First-principles data

## BaAg₂O₂ [I4₁/amd, no. 141]
PBEsol, with HSE06's band energies results
n-type weighted mobility μ_n(m_d*/m_0)^(3/2): 21 cm²/Vs
weighted hole mobility μ(m*_DOS/m_e)^(3/2): 11 cm²/Vs
basal-plane hole mobility (tetragonal, trigonal or hexagonal crystal): 6 cm²/Vs
μ_e ∥ c in a uniaxial crystal: 27 cm²/Vs
ambipolar mobility μ_a: 9.2 cm²/Vs

## Ba₂PCl [R-3m, no. 166]
PBEsol, with HSE06's band energies results
n-type weighted mobility μ_n(m_d*/m_0)^(3/2): 41 cm²/Vs
μ_e ∥ c in a uniaxial crystal: 32 cm²/Vs

## AgHg2AlS4 [I-42m]
PBEsol, with HSE06's band energies results
n-type weighted mobility μ_n(m_d*/m_0)^(3/2): 23 cm²/Vs
μ_e ∥ c in a uniaxial crystal: 360 cm²/Vs

## BaAgSeF [P4/nmm, no. 129]
PBEsol, with HSE06's band energies results
n-type weighted mobility μ_n(m_d*/m_0)^(3/2): 12 cm²/Vs
electron mobility along the c axis: 53 cm²/Vs

## MgBeSe₂ [I-42d, no. 122]
PBEsol, with HSE06's band energies results
n-type weighted mobility μ_n(m_d*/m_0)^(3/2): 47 cm²/Vs
electron mobility along the c axis: 160 cm²/Vs

## CaSeO4 [I41/a]
PBEsol, with HSE06's band energies results
n-type weighted mobility μ_n(m_d*/m_0)^(3/2): 16 cm²/Vs
μ_e ∥ c in a uniaxial crystal: 39 cm²/Vs

## BaZrN₂ [P4/nmm, no. 129]
PBEsol, with HSE06's band energies results
n-type weighted mobility μ_n(m_d*/m_0)^(3/2): 87 cm²/Vs
weighted hole mobility μ(m*_DOS/m_e)^(3/2): 33 cm²/Vs
basal-plane hole mobility (tetragonal, trigonal or hexagonal crystal): 52 cm²/Vs
μ_e ∥ c in a uniaxial crystal: 0.0 cm²/Vs
ambipolar mobility μ_a: 54 cm²/Vs

## SrZn₂As₂ [P-3m1, no. 164]
PBEsol, with HSE06's band energies results
n-type weighted mobility μ_n(m_d*/m_0)^(3/2): 130 cm²/Vs
μ_e ∥ c in a uniaxial crystal: 13 cm²/Vs

## CuAu-ordered GaAlN₂
PBEsol, with HSE06's band energies results
n-type weighted mobility μ_n(m_d*/m_0)^(3/2): 150 cm²/Vs
μ_e ∥ c in a uniaxial crystal: 830 cm²/Vs

## LiSrP [P6₃/mmc, no. 194]
PBEsol, with HSE06's band energies results
n-type weighted mobility μ_n(m_d*/m_0)^(3/2): 76 cm²/Vs
μ_e ∥ c in a uniaxial crystal: 28 cm²/Vs
valley factor for conduction electrons: 4.7

## chalcopyrite AgAlS₂
PBEsol, with HSE06's band energies results
n-type weighted mobility μ_n(m_d*/m_0)^(3/2): 36 cm²/Vs
μ_e ∥ c in a uniaxial crystal: 320 cm²/Vs

## I-Cu₂WS₄
PBEsol, with HSE06's band energies results
n-type weighted mobility μ_n(m_d*/m_0)^(3/2): 140 cm²/Vs
μ_e ∥ c in a uniaxial crystal: 10 cm²/Vs